DFT results

Task: estimate the r²SCAN result for Ba5V3O12Cl (P63/m).
Answer: gap slope with pressure 6.9 meV/GPa, calculated gap slope with log volume -0.42 eV, calculated least direct gap slope with log volume -0.67 eV and hydrostatic bulk modulus 60.3 GPa

Q: What does r²SCAN give for CrRh3Pt2 (Cmmm)?
A: The states at Fermi level with spin-orbit coupling is 1.19 per eV per atom and the cohesive energy with spin-orbit coupling is 5.06 eV/atom.

Q: What does r²SCAN give for HfRuP (Pnma)?
A: The interband ε2 (3 eV) is 17 and the interband ε2 (5 eV) is 11.

Q: What does r2SCAN+rVV10 give for La3ScTe4 (Cmmm)?
A: The elastic constant (C44) is 9.9 GPa, the elastic constant (C55) is 70.1 GPa and the elastic constant (C66) is 8.6 GPa.